With HSE06 at r2SCAN's lattice, we obtain for N on O's site next to a vacancy of Zn in wurtzite ZnO (space group P63mc) (charge -2, Cs symmetry) a mean distance from N to 3 Zn neighbours (for the defect's N) of 1.909 Å.